{"formula": "NbLi2AsO6", "sg": "R3", "xc": "DFT-PBE", "atomic volume [Å³ per atom]": 10.9}
{"formula": "Sn2Pb3S7", "sg": "I4/mmm", "xc": "DFT (LDA)", "remark": "doubtful: it includes the strain energy of another functional's geometry", "formation energy per atom [eV atom⁻¹]": -0.42}